Simulation summary

formula & case & method & remark & result \\
\hline
bare RuO2(110) & ordered monolayer of the carboxylic acid C13H26O2 (R-COOH → RCOO* + H*, R = dodecyl, H* on a surface anion), 3.4 molecules per nm², 2 per cell & rev-vdW-DF2 & not checked against measurements; r2SCAN+rVV10's magnetism here may be an artefact & work function Φ of the uncoated substrate 5.68 eV \\
diamond cubic silicon & nitrogen at a substitutional site next to germanium at a substitutional site, net spin 1 μB at charge 0 and 0 μB at charge -1 & r2SCAN & such energies were too low in their lab check & Franck-Condon photoionization energy for electron release from charge -1 0.41 eV; E$_{em}$ for hole capture at q = -1 (vertical, if radiative) 0.37 eV \\